Simulation summary

Sn3S2Te in I4/mmm was studied in r²SCAN+rVV10, where its average volume per atom equals 26.9 Å³/atom.